Simulation summary

diamond cubic Si in Fd-3m, Au on Si's site next to interstitial Fe, charge 0, spin 3/2, about Cs symmetry, nucleus: Fe with 9 Si at 2.40 to 2.91 Å and 1 Au at 2.56 Å, part of the defect and with the most spin / DD-PBE0 on HSE06 geometries (remark: transition-metal guests' couplings missed their lab check; the orbital term is left out, and may be large) / ⁵⁷Fe isotropic HFC constant -4.02 MHz / anisotropic ⁵⁷Fe hyperfine coupling constant b (A∥ = a + 2b) 1.60 MHz
gallium(III) nitride (GaN), Fe-N pair (Fe_Ga–Nᵢ), charge 0, spin 2, about Cs symmetry, nucleus: Fe with 5 N at 1.77 to 2.06 Å, part of the defect and with the most spin / HSE06 (remark: transition-metal guests' couplings missed their lab check; the orbital term is left out, and may be large) / ⁵⁷Fe isotropic HFC constant -15.3 MHz / anisotropic ⁵⁷Fe hyperfine coupling constant b (A∥ = a + 2b) -3.22 MHz
beta-gallium(III) oxide in C2/m, Fe-Hf pair (Fe_Ga–Hf_Ga), charge +1, spin 5/2, on the Ga site with 6 O at a mean 2.00 Å and the Ga site with 6 O at a mean 2.00 Å, about C1 symmetry, nucleus: Fe with 6 O at 1.92 to 2.18 Å, part of the defect and with the most spin / DD-PBE0 on HSE06 geometries (remark: transition-metal guests' couplings missed their lab check; the orbital term is left out, and may be large) / ⁵⁷Fe isotropic HFC constant -21.2 MHz / anisotropic ⁵⁷Fe hyperfine coupling constant b (A∥ = a + 2b) 0.08 MHz